{"formula": "Re6 on θ-TaN(0001) terminated by a full NH layer in place of the next N", "case": "most stable three-dimensional or standing geometry", "xc": "PBEsol", "remark": "an idealized termination", "minimum Re–Re distance within the cluster [Å]": 2.35, "shortest distance to a surface N atom [Å]": 2.12, "sum of the Bader charges of the cluster atoms [e]": 1.41, "cluster-projected net spin moment, Hirshfeld scheme [μB]": 1.1, "cluster adhesion energy referenced to the unrelaxed gas-phase cluster in its supported shape (positive means bound) [eV]": 5.03}